Task: estimate the r2SCAN+U result for monoclinic LaMgFeSnO<sub>6</sub> (space group Pc).
Answer: stiffness matrix element C<sub>44</sub> 76.0 GPa, stiffness matrix element C<sub>55</sub> 84.5 GPa, stiffness matrix element C<sub>66</sub> 72.6 GPa, stiffness matrix element C<sub>15</sub> 1.6 GPa, stiffness matrix element C<sub>25</sub> 2.6 GPa and stiffness matrix element C<sub>35</sub> -6.7 GPa

Task: estimate the r²SCAN result for orthorhombic Zr<sub>3</sub>Ga<sub>5</sub> (space group Cmcm).
Answer: stiffness matrix element C<sub>44</sub> 55.3 GPa, stiffness matrix element C<sub>55</sub> 67.0 GPa and stiffness matrix element C<sub>66</sub> 44.4 GPa